[r2SCAN] tetragonal Na2IrF6 (No. 136): electron density of states mass = 13 m_e, effective density of conduction states at 300 K = 1.1e+21 per cm³, distance to the next conduction band of its spin = 0.00 eV, distance to the conduction bottom of the other spin = 2.68 eV, hole mass = 13 m_e, hole density of states mass = 9.7 m_e
[r2SCAN] orthorhombic NaLaTi2O6 (No. 31): energy above hull = 23 meV/atom, cohesive energy = 6.46 eV/atom, density = 5.09 g/cm³
[r2SCAN] monoclinic Ca8Mg2Pt (No. 12): width of hyperbolic range = 0.00 eV, mean interband ε2 from 800 to 2500 nm = 29
[r2SCAN] orthorhombic Pd5Pt6Ga (No. 71): unscreened plasma energy of free electrons = 4.70 eV, least unscreened plasma energy over polarisations = 4.39 eV, plasmonic quality −ε1/ε2 at 633 nm = 0.87, sunlight absorbed by an opaque piece = 25 %, daylight through a 10 nm film = 20 %, width of hyperbolic range = 0.00 eV